| Crystal | Case | Functional | Result |
|---|---|---|---|
| gaseous Pt(CO)3(PH3) | name: tricarbonyl(phosphine)platinum | ωB97X-D3(BJ) | Hirshfeld charge of the platinum atom 0.12 e; Hirshfeld charge on each CO ligand -0.08 e; Hirshfeld partial charge on the phosphine ligand 0.12 e |
| gaseous PtF5 | name: platinum pentafluoride | ωB97X-D3(BJ) | Hirshfeld charge of the platinum atom 1.01 e; lowest F Hirshfeld atomic charge -0.22 e; maximum F partial atomic charge (Hirshfeld) -0.12 e; spin population (Hirshfeld) of the platinum atom 0.58; min. Hirshfeld spin on one F atom -0.02; highest Hirshfeld spin population among the fluorine atoms 0.11 |